Calculated properties

Within LDA, NbMoS4 (C2/m) is found to have a volume of 17.5 Å³ per atom.